1. InGaZnO4 (amorphous, low density, 5.24 g/cm³), Zn atom (bonded to 4 O; 3.93 Å from the defect) at an O vacancy holding two H (charge +2; as one H on metal and a hydroxyl; the missing O was bonded to 2 Ga and 1 Zn; nearest metals Ga at 1.7 Å, Ga at 1.9 Å, In at 4.0 Å, Ga at 4.0 Å and Zn at 4.2 Å): HSE06 on r2SCAN geometries (remark: such values missed their lab check; a learned potential made the glass) electric quadrupole interaction constant C_Q(⁶⁷Zn) 27.5 MHz